{"formula": "a-InGaZnO4 (low density, 4.75 g/cc)", "case": "Ga atom (bonded to 4 O; 3.47 Å from the defect) at interstitial H (charge -1; as a hydroxyl; nearest metals Zn at 2.5 Å, In at 2.8 Å, Ga at 2.9 Å, In at 2.9 Å and Ga at 3.5 Å)", "xc": "r2SCAN", "remark": "such values missed their lab check; a learned potential made the glass; it may ionize in a larger cell; metals trap two of the electrons, and in HSE06 such forms are almost never as stable as charge +1; includes a lasting rearrangement of the glass", "⁷¹Ga quadrupole coupling C_Q (eQV_zz/h) [MHz]": -8.6, "quadrupolar asymmetry parameter ηQ": 0.65}
{"formula": "a-InGaZnO (In:Ga:Zn = 1:3:2)", "case": "Ga atom (bonded to 4 O; 3.05 Å from the defect) at an O vacancy (charge 0; the missing O was bonded to 1 Ga and 3 Zn; nearest metals Zn at 1.4 Å, Ga at 1.6 Å, Zn at 2.0 Å, Zn at 2.0 Å and Ga at 3.1 Å)", "xc": "r2SCAN", "remark": "such values missed their lab check; a learned potential made the glass", "⁷¹Ga quadrupole coupling C_Q (eQV_zz/h) [MHz]": 14.3, "quadrupolar asymmetry parameter ηQ": 0.65}
{"formula": "amorphous In-Ga oxide (In:Ga = 1:1)", "case": "Ga atom (bonded to 4 O; 2.67 Å from the defect) at interstitial H (charge -1; as H on metal; nearest metals Ga at 1.6 Å, In at 1.9 Å, Ga at 2.7 Å, In at 2.9 Å and Ga at 3.0 Å)", "xc": "r2SCAN", "remark": "such values missed their lab check; a learned potential made the glass; usually not the lowest form at this charge", "⁷¹Ga quadrupole coupling C_Q (eQV_zz/h) [MHz]": 15.4, "quadrupolar asymmetry parameter ηQ": 0.60}
{"formula": "a-GaZnO (Ga:Zn = 5:1)", "case": "Ga atom (neighbours O at 1.75, 1.78 and 1.82 Å; nearest metal Ga at 3.01 Å; 2.43 Å from the defect) at an O vacancy (charge +2; the missing O was bonded to 2 Ga and 2 Zn; nearest metals Ga at 2.2 Å, Ga at 2.4 Å, Zn at 2.5 Å, Zn at 2.7 Å and Ga at 3.0 Å)", "xc": "HSE06 on r2SCAN geometries", "remark": "such values missed their lab check; a learned potential made the glass; includes a lasting rearrangement of the glass", "⁷¹Ga quadrupole coupling C_Q (eQV_zz/h) [MHz]": 61.6, "quadrupolar asymmetry parameter ηQ": 0.51}
{"formula": "a-InGaO (In:Ga = 1:5)", "case": "Ga atom (bonded to 4 O; to 5 O without the defect; 3.66 Å from the defect) at an O vacancy (charge 0; the missing O was bonded to 1 In and 3 Ga; nearest metals Ga at 1.3 Å, In at 2.2 Å, Ga at 2.4 Å, Ga at 3.0 Å and In at 3.5 Å)", "xc": "LAK on r2SCAN geometries", "remark": "such values missed their lab check; a learned potential made the glass", "⁷¹Ga quadrupole coupling C_Q (eQV_zz/h) [MHz]": -26.2}
{"formula": "amorphous form of Ga2O3", "case": "Ga atom (bonded to 5 O at 1.87 to 2.02 Å), defect-free quenched configuration #3", "xc": "LAK on r2SCAN geometries", "remark": "such values missed their lab check; a learned potential made the glass", "⁷¹Ga quadrupole coupling C_Q (eQV_zz/h) [MHz]": 6.1}
{"formula": "a-InGaZnO (In:Ga:Zn = 4:2:3)", "case": "Ga atom (bonded to 5 O at 1.86 to 2.00 Å), defect-free quenched configuration #4", "xc": "r2SCAN", "remark": "such values missed their lab check; a learned potential made the glass", "⁷¹Ga quadrupole coupling C_Q (eQV_zz/h) [MHz]": 7.4, "quadrupolar asymmetry parameter ηQ": 0.63}
{"formula": "amorphous In-Ga-Zn oxide (In:Ga:Zn = 1:2:1)", "case": "Ga atom (bonded to 4 O at 1.81 to 1.88 Å), defect-free, quenched sample 4", "xc": "r2SCAN with semicore states", "remark": "such values missed their lab check; a learned potential made the glass", "⁷¹Ga quadrupole coupling C_Q (eQV_zz/h) [MHz]": 13.3}
{"formula": "amorphous In-Ga-Zn oxide (In:Ga:Zn = 2:1:1)", "case": "Ga atom (bonded to 4 O at 1.83 to 1.88 Å), defect-free, quenched sample 2", "xc": "HSE06 on r2SCAN geometries", "remark": "such values missed their lab check; a learned potential made the glass", "⁷¹Ga quadrupole coupling C_Q (eQV_zz/h) [MHz]": 11.4}
{"formula": "amorphous Ga-Zn oxide (Ga:Zn = 2:1)", "case": "Ga atom (bonded to 4 O; 3.78 Å from the defect) at an O vacancy holding one H (charge +1; as H on metal; the missing O was bonded to 2 Ga and 2 Zn; nearest metals Ga at 1.8 Å, Zn at 2.1 Å, Ga at 2.4 Å, Zn at 2.6 Å and Ga at 3.4 Å)", "xc": "r2SCAN", "remark": "such values missed their lab check; a learned potential made the glass", "⁷¹Ga quadrupole coupling C_Q (eQV_zz/h) [MHz]": 28.4, "quadrupolar asymmetry parameter ηQ": 0.72}
{"formula": "amorphous In-Ga-Zn oxide (In:Ga:Zn = 5:1:6)", "case": "Ga atom (bonded to 4 O; 2.67 Å from the defect) at an O vacancy (charge +2; the missing O was bonded to 1 In, 1 Ga and 1 Zn; nearest metals Zn at 2.4 Å, Ga at 2.7 Å, In at 2.8 Å, Zn at 3.2 Å and Zn at 3.3 Å)", "xc": "LAK on r2SCAN geometries", "remark": "such values missed their lab check; a learned potential made the glass", "⁷¹Ga quadrupole coupling C_Q (eQV_zz/h) [MHz]": 32.2}
{"formula": "a-InGaO (In:Ga = 1:2)", "case": "Ga atom (neighbours O at 1.83, 1.85, 1.94 and 2.15 Å; H at 1.67 Å; nearest metal Ga at 2.90 Å; 1.64 Å from the defect) at an O vacancy holding two H (charge 0; as two H on metals; the missing O was bonded to 4 Ga; nearest metals Ga at 1.6 Å, Ga at 2.1 Å, Ga at 2.3 Å, Ga at 2.3 Å and Ga at 3.2 Å)", "xc": "LAK on r2SCAN geometries", "remark": "such values missed their lab check; a learned potential made the glass", "⁷¹Ga quadrupole coupling C_Q (eQV_zz/h) [MHz]": -23.7, "quadrupolar asymmetry parameter ηQ": 0.35}
{"formula": "amorphous In-Ga-Zn oxide (In:Ga:Zn = 3:1:2)", "case": "Ga atom (bonded to 4 O; to 5 O without the defect; 2.40 Å from the defect) at an O vacancy (charge +2; the missing O was bonded to 2 In, 1 Ga and 1 Zn; nearest metals In at 2.1 Å, In at 2.3 Å, Ga at 2.4 Å, Zn at 2.9 Å and Ga at 3.3 Å)", "xc": "HSE06 on r2SCAN geometries", "remark": "such values missed their lab check; a learned potential made the glass; includes a lasting rearrangement of the glass", "⁷¹Ga quadrupole coupling C_Q (eQV_zz/h) [MHz]": 12.8}